DFT results

Compound; System; Theory; Remark; Result
1.4×10²¹ cm⁻³ Be-doped InAlP₂ (P-4m2 host, Al-site dopant fraction 12.5%); ordered alloy, periodic array of neutral dopants, at the undoped r2SCAN lattice, no spin-orbit coupling; TASK on r2SCAN geometries; the same calculation in HSE06 missed its lab check; "optical effective mass along c (undoped host with as many holes in rigid bands) 0.706 m_e; optical effective mass perpendicular to c (undoped host with as many holes in rigid bands) 0.662 m_e"
2H-MoS2 (P63/mmc) with Re on 3.12% of the Mo sites (5.8×10²⁰ cm⁻³); bulk layered crystal, periodic array of neutral dopants, at the undoped r2SCAN+rVV10 lattice, no spin-orbit coupling; r2SCAN on r2SCAN+rVV10 geometries; the same calculation in HSE06 missed its lab check; "optical effective mass along c (undoped host with as many electrons in rigid bands) 0.884 m_e; optical effective mass perpendicular to c (undoped host with as many electrons in rigid bands) 0.637 m_e"
Zn2SnO4 (P4122) with Cl on 1.56% of the O sites (7.7×10²⁰ cm⁻³); periodic array of neutral dopants, site beside 3 Zn and 1 Sn, at the undoped r2SCAN lattice, no spin-orbit coupling; TASK on r2SCAN geometries; the same calculation in HSE06 missed its lab check; "optical effective mass along c (undoped host with as many electrons in rigid bands) 0.421 m_e; optical effective mass perpendicular to c (undoped host with as many electrons in rigid bands) 0.414 m_e"
Zn₂SnO₄ (P₄₁₂₂) doped with 3.1×10^21 cm^-3 Sb on Zn sites (12.5% substitution); periodic array of neutral dopants, site beside 4 O, at the undoped r2SCAN lattice, site symmetry 2, no spin-orbit coupling; TASK on r2SCAN geometries; the same calculation in HSE06 missed its lab check; "optical effective mass along c (undoped host with as many electrons in rigid bands) 0.599 m_e; optical effective mass perpendicular to c (undoped host with as many electrons in rigid bands) 0.630 m_e"
2H-MoS2 (P63/mmc) with Sb on 1% of the S sites (3.7×10²⁰ cm⁻³); bulk layered crystal, periodic array of neutral dopants, at the undoped r2SCAN+rVV10 lattice, no spin-orbit coupling; TASK on r2SCAN+rVV10 geometries; the same calculation in HSE06 missed its lab check; "optical effective mass along c (undoped host with as many holes in rigid bands) 0.874 m_e; optical effective mass perpendicular to c (undoped host with as many holes in rigid bands) 0.703 m_e"
α-Ga2O3 (R-3c) with Zr on 6.25% of the Ga sites (2.6×10²¹ cm⁻³); periodic array of neutral dopants, at the undoped r2SCAN lattice, no spin-orbit coupling; LAK on r2SCAN geometries; "the same calculation in HSE06 missed its lab check; dopant states pin the Fermi level, so the carrier count is an estimate"; "optical effective mass along c (undoped host with as many electrons in rigid bands) 0.530 m_e; optical effective mass perpendicular to c (undoped host with as many electrons in rigid bands) 0.496 m_e"
heavily Cd-doped InAlP₂ (P-4m2) with 6.25% substitution on the In sublattice (6.8×10²⁰ cm⁻³); ordered alloy, periodic array of neutral dopants, at the undoped r2SCAN lattice, no spin-orbit coupling; LAK on r2SCAN geometries; the same calculation in HSE06 missed its lab check; "optical effective mass along c (undoped host with as many holes in rigid bands) 0.775 m_e; optical effective mass perpendicular to c (undoped host with as many holes in rigid bands) 0.668 m_e"
cerium-doped α-Ga₂O₃, R-3c, with Ce substituting for 1.56% of the Ga atoms (6.5×10²⁰ /cm³); periodic array of neutral dopants, at the undoped r2SCAN lattice, no spin-orbit coupling; LAK on r2SCAN geometries; "the same calculation in HSE06 missed its lab check; dopant states pin the Fermi level, so the carrier count is an estimate"; "optical effective mass along c (undoped host with as many electrons in rigid bands) 0.295 m_e; optical effective mass perpendicular to c (undoped host with as many electrons in rigid bands) 0.284 m_e"
P63mc phase of InN incorporating 2.0×10²¹ Sn atoms per cm³ in place of 6.25% of its In atoms; periodic array of neutral dopants, at the undoped r2SCAN lattice, no spin-orbit coupling; TASK on r2SCAN geometries; the same calculation in HSE06 missed its lab check; "optical effective mass along c (undoped host with as many electrons in rigid bands) 0.498 m_e; optical effective mass perpendicular to c (undoped host with as many electrons in rigid bands) 0.539 m_e"
Si3Ge (P-4m2) with Bi on 3.12% of the Ge sites (3.8×10²⁰ cm⁻³); ordered alloy, periodic array of neutral dopants, at the undoped r2SCAN lattice, no spin-orbit coupling; HSE06 on r2SCAN geometries; this method missed its lab check; "optical effective mass along c (undoped host with as many electrons in rigid bands) 0.350 m_e; optical effective mass perpendicular to c (undoped host with as many electrons in rigid bands) 0.470 m_e"
Si-doped α-Ga₂O₃ (R-3c) with 3.12% of the Ga sites substituted (1.3×10²¹ cm⁻³); periodic array of neutral dopants, at the undoped r2SCAN lattice, no spin-orbit coupling; TASK on r2SCAN geometries; the same calculation in HSE06 missed its lab check; "optical effective mass along c (undoped host with as many electrons in rigid bands) 0.465 m_e; optical effective mass perpendicular to c (undoped host with as many electrons in rigid bands) 0.438 m_e"
Cl_O-doped TiO₂ anatase (I41/amd) at 3.12% O-site occupancy (1.8×10^21 cm^-3); periodic array of neutral dopants, at the undoped r2SCAN lattice, site symmetry m, no spin-orbit coupling; LAK on r2SCAN geometries; the same calculation in HSE06 missed its lab check; "optical effective mass along c (undoped host with as many electrons in rigid bands) 13.5 m_e; optical effective mass perpendicular to c (undoped host with as many electrons in rigid bands) 0.782 m_e"
2H-MoSe2 (P63/mmc) with Sb on 2.08% of the Se sites (6.7×10²⁰ cm⁻³); bulk layered crystal, periodic array of neutral dopants, at the undoped r2SCAN+rVV10 lattice, no spin-orbit coupling; r2SCAN on r2SCAN+rVV10 geometries; the same calculation in HSE06 missed its lab check; "optical effective mass along c (undoped host with as many holes in rigid bands) 1.31 m_e; optical effective mass perpendicular to c (undoped host with as many holes in rigid bands) 0.895 m_e"